Computed values

BaSb (space group #194) by HSE06 hybrid DFT (remark: doubtful: it includes the strain energy of another functional's geometry) → E − E(P-62m) 432.4 meV/atom
MgYPd (space group #194) by DFT-LDA (remark: doubtful: it includes the strain energy of another functional's geometry) → E − E(P-62m) 87.33 meV/atom